Bi2GeTe4 (space group R-3m); r2SCAN+rVV10 and r2SCAN; band center of the strongest IR absorption: 31 cm-1; highest infrared intensity among the vibrational modes: 4927 km/mol; total infrared absorption intensity: 5583 km/mol; highest polar longitudinal optical phonon frequency: 155 cm-1